According to LDA, NiRu<sub>2</sub>Ge<sub>2</sub> (I4mm, tetragonal) (remark: doubtful: the average over energy may be far from the value at the Fermi level itself, and can even change the other way) has a mean density of states in a window of roughly ±0.2 eV centred on E<sub>F</sub> of 0.919 states/eV per atom. According to r2SCAN+SOC, NiTa (Pm-3m, cubic) (lattice fixed to that of TaCu) has a mean density of states in a window of roughly ±0.2 eV centred on E<sub>F</sub> of 0.959 states/eV per atom, a highest spin magnetic moment among all atomic sites of 0.406 μB and a largest single-atom μ<sub>orb</sub> (magnitude) of 0.063 μB. At the r²SCAN level, RuNiLaSi<sub>2</sub> (P4/nmm, tetragonal) shows a mean density of states in a window of roughly ±0.2 eV centred on E<sub>F</sub> of 0.493 states/eV per atom. According to PBEsol+SOC, AuRh<sub>2</sub> (P-3m1, trigonal) has a mean density of states in a window of roughly ±0.2 eV centred on E<sub>F</sub> of 1.319 states/eV per atom.